Compound; Method; Reaction entropy at 298 K and 1 bar [J/(mol K)]; Zero-point contribution to the reaction enthalpy [kJ/mol]
gas-phase abstraction from WOF4 by SiH3 to form WOF3 and SiH3F; ωB97X-D3(BJ); 31.3; 6.3
gas-phase abstraction reaction of F atoms with AlH(CH3)2 to give AlH(CH2)(CH3) and HF; ωB97X-D3(BJ); 12.0; -7.6